DFT results

We ran optB86b-vdW on AgCu2I4 (P-42m) and found that its density of states within about 0.2 eV of the Fermi level is 0.777 states/eV per atom.

We ran rev-vdW-DF2 on Ag$_{2}$CaP (Cm, No. 8) and found that its density of states within about 0.2 eV of the Fermi level is 0.422 states/eV per atom and its mean Fermi velocity is 4.454 10⁵ m/s.

When TaHf$_{3}$CN$_{3}$ (Pmmm, No. 47) is calculated with HSE06, the density of states within about 0.2 eV of the Fermi level is 0.249 states/eV per atom, the shear modulus (Hill average) is 179.7 GPa, the Young's modulus (Hill average) is 447.8 GPa, the Poisson's ratio (Hill average) is 0.246, the longitudinal speed of sound in a polycrystal is 6.190 km/s and the transverse speed of sound in a polycrystal is 3.592 km/s.

We ran LDA on In$_{3}$CuY (I4mm, No. 107) and found that its density of states within about 0.2 eV of the Fermi level is 0.219 states/eV per atom.